Computed values

compound & system & theory & remark & result \\
\hline
aniline adsorbed on Si(110), with one H on each top Si atom & associative (non-dissociative) adsorption at 0.80 nm⁻² & r2SCAN+rVV10 & not checked against measurements & adsorption energy (negative if bound) -0.49 eV \\
atomic Cl adsorbed on Mo/Si-terminated tetragonal MoSi2(110) & - & optB88-vdW//rev-vdW-DF2 & the same calculation in rev-vdW-DF2 missed its lab check & adsorption energy (negative if bound) -3.72 eV; formation energy (against HCl(g) and H2(g)) -1.52 eV \\
ZrCl$_{4}$ on chlorinated rutile TiO$_{2}$(110) (2.6 terminal Cl and 2.6 bridging Cl per nm²) & associative (non-dissociative) adsorption at 0.87 nm⁻² & ωB97M-V//r2SCAN+rVV10 & not checked against measurements; depends on the slab's thickness & adsorption energy (negative if bound) -1.18 eV \\
SiCl$_{3}$N(C(CH$_{3}$)(NCH(CH$_{3}$)$_{2}$))(CH(CH$_{3}$)$_{2}$) on the silicon-terminated face of (111)-oriented CoSi$_{2}$ & - & r2SCAN+rVV10//rev-vdW-DF2 & the same calculation in rev-vdW-DF2 missed its lab check; a lower, chelated state may have been missed & adsorption energy (negative if bound) -0.41 eV; formation energy (against CH4(g), NH3(g), SiH4(g), HCl(g) and H2(g)) 4.09 eV \\
EtCpH adsorbed on Si-terminated IrSi(011) (axes b < a < c) & EtCpH: 1-ethylcyclopentadiene & rev-vdW-DF2 & this method missed its lab check & adsorption energy (negative if bound) -1.99 eV; formation energy (against CH4(g) and H2(g)) 5.12 eV \\
BH3 adsorbed on bare monoclinic HfO2(-111) & coverage 0.76 per nm², intact & ωB97M-V//r2SCAN+rVV10 & not checked against measurements; counts from the monomer, though the vapour can be largely dimers & adsorption energy (negative if bound) -2.24 eV \\
PhSH adsorbed on α-cristobalite SiO2(101) with 4.9 single silanols per nm² & associative (non-dissociative) adsorption at 0.61 nm⁻² & HSE06-D3//r2SCAN+rVV10 & the same calculation in r2SCAN+rVV10 missed its lab check & adsorption energy (negative if bound) -0.82 eV \\
cyclo[CH$_{2}$CH$_{2}$CH$_{2}$CH$_{2}$CH$_{2}$] adsorbate on the Al-terminated (100) surface of RuAl & - & optB88-vdW//rev-vdW-DF2 & the same calculation in rev-vdW-DF2 missed its lab check & adsorption energy (negative if bound) -0.48 eV; formation energy (against CH4(g) and H2(g)) 2.99 eV \\
NH3 adsorbed on Ru(10-11) & - & optB88-vdW//rev-vdW-DF2 & the same calculation in rev-vdW-DF2 missed its lab check & adsorption energy (negative if bound) -1.22 eV \\
BHF$_{2}$ adsorbate on Mo(110) & - & rev-vdW-DF2 & this method missed its lab check & adsorption energy (negative if bound) -1.16 eV; formation energy (against HF(g), BH3(g) and H2(g)) -4.12 eV \\
CH$_{2}$CHCCH on the Al-terminated (001) surface of θ-phase CuAl$_{2}$ & - & r2SCAN+rVV10//rev-vdW-DF2 & the same calculation in rev-vdW-DF2 missed its lab check & adsorption energy (negative if bound) -2.81 eV; formation energy (against CH4(g) and H2(g)) 4.82 eV \\
atomic N adsorbed on a-Al$_{2}$O$_{3}$ with 7.2 OH nm⁻² & at an adsorbate coverage of 0.90 per square nanometre & RPBE-D3//r2SCAN+rVV10 & not checked against measurements; one small patch, and a learned potential made the glass; the surface is metastable, as it has a lower form; at best metastable, as a reacted form is lower in r2SCAN+rVV10; a bond of the surface opens & adsorption energy (negative if bound) -1.14 eV; adsorption energy (against half a free N2 molecule) 3.92 eV \\
atomic H/NiAl(110), clean surface & at an adsorbate coverage of 1.08 per square nanometre & vdW-DF2 & the same calculation in r2SCAN+rVV10 missed its lab check & adsorption energy (negative if bound) -2.45 eV; adsorption energy (against half a free H2 molecule) 0.00 eV \\
PF$_{3}$ on clean Cu(111) & associative (non-dissociative) adsorption at 1.14 nm⁻² & vdW-DF2 & the same calculation in r2SCAN+rVV10 missed its lab check & adsorption energy (negative if bound) -0.25 eV \\
SiMe3(OMe) adsorbed on Ir(111), with a quarter layer of O in fcc hollows (2×2) & associative (non-dissociative) adsorption at 0.98 nm⁻² & vdW-DF2 & not checked against measurements; a bond of the surface opens & adsorption energy (negative if bound) -0.27 eV \\
dicobalt hexacarbonyl tert-butylacetylene adsorbed on a free monolayer of WSe2 & coverage 0.66 per nm², intact & RPBE-D3//r2SCAN+rVV10 & not checked against measurements & adsorption energy (negative if bound) -0.90 eV \\
aniline adsorbed on GaN(0001), with OH on three in four of the top Ga atoms and H2O on the rest & associative (non-dissociative) adsorption at 0.95 nm⁻² & r2SCAN+rVV10 & not checked against measurements; the slab has an unscreened polarization field; the surface is metastable, as it has a lower form; at best metastable, as a reacted form is lower in r2SCAN+rVV10 & adsorption energy (negative if bound) -0.74 eV \\
Al(NMe2)3 adsorbed on bare Rh(111) & coverage 1.01 per nm², intact & r2SCAN+rVV10 & this method missed its lab check; counts from the monomer, though the vapour can be largely dimers & adsorption energy (negative if bound) -3.85 eV \\
SiMe3(NMe2) adsorbed on a free monolayer of MoS2 & associative (non-dissociative) adsorption at 0.72 nm⁻² & RPA@PBEsol//r2SCAN+rVV10 & not checked against measurements & adsorption energy (negative if bound) -0.41 eV \\
ZrCl$_{4}$ on fluorinated wurtzite ZnO(10-10), surface F density 11.9 × 10¹⁴ cm⁻² & associative (non-dissociative) adsorption at 0.75 nm⁻² & HSE06-D3//r2SCAN+rVV10 & not checked against measurements; the surface is metastable, as it has a lower form; at best metastable, as a reacted form is lower in r2SCAN+rVV10; a bond of the surface opens & adsorption energy (negative if bound) -2.14 eV \\
SiH2(NHtBu)2 adsorbed on bare cubic TaN(100), distorted & associative (non-dissociative) adsorption at 0.65 nm⁻² & r2SCAN+rVV10 & this method missed its lab check; the thin slab distorts; the surface is metastable, as it has a lower form & adsorption energy (negative if bound) -3.05 eV \\
GaMe3 adsorbed on bare In0.5Ga0.5As(110) & coverage 0.69 per nm², intact & rev-vdW-DF2//r2SCAN+rVV10 & the same calculation in r2SCAN+rVV10 missed its lab check; the alloy is an ordered stand-in; at best metastable, as a reacted form is lower in r2SCAN+rVV10 & adsorption energy (negative if bound) -0.81 eV \\
benzaldehyde adsorbed on 4H-SiC(0001), with one OH on each top Si atom & coverage 1.02 per nm², intact & ωB97M-V//r2SCAN+rVV10 & not checked against measurements; an idealized termination & adsorption energy (negative if bound) -0.67 eV \\
Si(OEt)4 adsorbed on amorphous Si3N4 with 4.3 NH2 and 4.3 NH per nm² & associative (non-dissociative) adsorption at 0.86 nm⁻² & rev-vdW-DF2//r2SCAN+rVV10 & not checked against measurements; one small patch, and a learned potential made the glass; the surface is metastable, as it has a lower form & adsorption energy (negative if bound) -0.84 eV \\